Calculated properties

Calculations on rhombohedral KZn₂(BO₃)Cl₂ in R32 with r²SCAN yield a mean on site force constant (K) of 25 N/m, a mean on site force constant (Zn) of 185 N/m, a mean on site force constant (B) of 638 N/m, a mean on site force constant (O) of 358 N/m and a mean on site force constant (Cl) of 59 N/m.

With r²SCAN, we obtain for cubic VRhSn in F-43m a strongest Raman line of 199 cm-1, a strongest Raman line percent of area of 96, a strongest Raman line efficiency of 38000 ×10⁻⁹ per cm per sr, a total Raman efficiency of 40000 ×10⁻⁹ per cm per sr and a mean electronic permittivity of 29.81.

Calculations on orthorhombic ordered Ba₀.₅Ca₀.₅Al₂O₄ in Imm2 (at T = 600 K) with r²SCAN yield a cubic forces at classical thermal displacements percent of harmonic of 21, a four phonon percent of heat carrying phonons scattering of 15 and a tunnelling percent of conductivity of 26.

Calculations on monoclinic LiNb₃O₈ (lithium triniobate) in P2₁/c with r²SCAN yield a rms displacement at 298 K (Li, a) of 0.159 Å, a rms displacement at 298 K (Li, b) of 0.120 Å, a rms displacement at 298 K (Li, c) of 0.145 Å, a rms displacement at 298 K (Nb, a) of 0.068 Å, a rms displacement at 298 K (Nb, b) of 0.068 Å and a rms displacement at 298 K (Nb, c) of 0.068 Å.

Calculations on Y₂ZnSe₄ spinel (at T = 600 K) with r2SCAN+rVV10 yield a median free path (heat carriers) of 34 nm, a median speed (heat carriers) of 2.1 km/s and a median lifetime (heat carriers) of 15 ps.

Calculations on monoclinic ordered Rb₀.₅K₀.₅TlO in Cm with r²SCAN yield an isochoric specific heat at 298 K of 0.249 J/(g K).

Calculations on monoclinic La₂AgP₂O in C2/m with r²SCAN yield a volume of 21.2 Å³/atom.

With r2SCAN+U, we obtain for monoclinic Sr₈V₆O₁₉ in C2 a rms displacement along one axis at 298 K (Sr) of 0.079 Å, a rms displacement along one axis at 298 K (V) of 0.059 Å and a rms displacement along one axis at 298 K (O) of 0.089 Å.

Calculations on orthorhombic MgRhIr₂ in Imm2 with PBEsol+SOC yield a resistivity at 300 K (a) of 8.0 μΩ cm, a resistivity at 300 K (b) of 22 μΩ cm and a resistivity at 300 K (c) of 15 μΩ cm.

With r2SCAN+SOC, we obtain for electrons in AgC3N2H6S in P-1 a Seebeck coefficient at 600 K (doping 1e+18 per cm³) of -619 μV/K, a Seebeck coefficient at 600 K (doping 1e+19 per cm³) of -421 μV/K, a Seebeck coefficient at 600 K (doping 1e+20 per cm³) of -228 μV/K and a Seebeck coefficient at 600 K (doping 1e+21 per cm³) of -70 μV/K.

With r²SCAN, we obtain for monoclinic FeCr₂Se₄ in C2/m (remark: without LO-TO splitting) a top optical phonon of 286 cm-1.

With r2SCAN+rVV10, we obtain for rhombohedral CrSiSe₃ in R-3 a vibrational free energy (50 K) of 39 meV/atom, a vibrational free energy (100 K) of 36 meV/atom, a vibrational free energy (200 K) of 19 meV/atom, a vibrational free energy (298 K) of -7 meV/atom, a vibrational free energy (600 K) of -130 meV/atom and a vibrational free energy (1000 K) of -351 meV/atom.

With HSE06+SOC, we obtain for electrons in Sr(SCN)2 in C2/c a Seebeck coefficient at 300 K (doping 1e+18 per cm³) of -709 μV/K, a Seebeck coefficient at 300 K (doping 1e+19 per cm³) of -511 μV/K, a Seebeck coefficient at 300 K (doping 1e+20 per cm³) of -314 μV/K and a Seebeck coefficient at 300 K (doping 1e+21 per cm³) of -122 μV/K.

With r2SCAN+U, we obtain for monoclinic La₂NiRuO₆ in P2₁/c a rms displacement along one axis at 0 K (La) of 0.034 Å, a rms displacement along one axis at 0 K (Ni) of 0.039 Å, a rms displacement along one axis at 0 K (Ru) of 0.030 Å and a rms displacement along one axis at 0 K (O) of 0.058 Å.

With HSE06+SOC, we obtain for orthorhombic MgSnAsP in I2₁2₁2₁ a undoped conductivity over relaxation time (900 K) of 0.00011 ×10¹⁸ per Ω m s.

With r²SCAN, we obtain for orthorhombic YAlSe₃ in Ama2 a powder d of 7.01 pm/V, a largest d with pump and harmonic polarised alike of 12.9 pm/V and a Miller ratio of 0.093 pm/V.

With HSE06+SOC, we obtain for hole transport in chalcopyrite magnesium silicon arsenide a highest power factor over relaxation time (with a coefficient of at least 100 microvolt per K, 300 K) of 7.4 ×10¹⁰ W/(m K² s).

With r2SCAN+SOC, we obtain for electrons in Cu2InAlSe4 in I-4 (remark: The undoped crystal's own electrons and holes change the coefficient by 10 μV/K or more up to 10¹⁸ per cm³ at 900 K, and the second set's often at heavier doping and lower temperature too. Those values hang on the gap, and on giving electrons and holes the same relaxation time. r2SCAN usually makes a gap too narrow. HSE06 gives these bands a gap of 1.42 eV) a highest power factor over relaxation time (with a coefficient of at least 100 microvolt per K, 900 K) of 6.2 ×10¹⁰ W/(m K² s).

Calculations on Cs2PdAs2 in Cmcm with r2SCAN+rVV10 yield a rms displacement along one axis at 298 K (Cs) of 0.165 Å, a rms displacement along one axis at 298 K (Pd) of 0.136 Å and a rms displacement along one axis at 298 K (As) of 0.144 Å.

Calculations on monoclinic NaTlAc₂Te₄ in P2/m with r2SCAN+rVV10 yield a mean phonon frequency (Na) of 97 cm-1, a mean phonon frequency (Tl) of 47 cm-1, a mean phonon frequency (Ac) of 76 cm-1 and a mean phonon frequency (Te) of 86 cm-1.

Calculations on SrPd5Ge2 in Immm with r²SCAN yield an electron phonon coupling lambda of 0.39, a three lowest branches share of lambda of 39 %, a superconducting temperature of 0.15 K, a superconducting temperature anisotropic of 0.24 K, a superconducting temperature by McMillan's formula of 0.17 K and a superconducting temperature by Allen and Dynes formula of 0.18 K.

Calculations on n-type carriers in monoclinic RbScCr₂O₈ in C2/m with r2SCAN+SOC yield a Seebeck coefficient at 600 K (doping 1e+18 per cm³) of -696 μV/K, a Seebeck coefficient at 600 K (doping 1e+19 per cm³) of -498 μV/K, a Seebeck coefficient at 600 K (doping 1e+20 per cm³) of -305 μV/K and a Seebeck coefficient at 600 K (doping 1e+21 per cm³) of -141 μV/K.

Calculations on MnGeS3 in P21/c with r2SCAN+rVV10 yield a rms displacement at 298 K (S, a) of 0.130 Å, a rms displacement at 298 K (S, b) of 0.157 Å and a rms displacement at 298 K (S, c) of 0.113 Å.

Calculations on rhombohedral Ba₇Ti(BO₃)₆ in R-3 (at T = 600 K) with r²SCAN yield a frequency below which heat is carried (50%) of 38 cm-1 and a frequency below which heat is carried (90%) of 256 cm-1.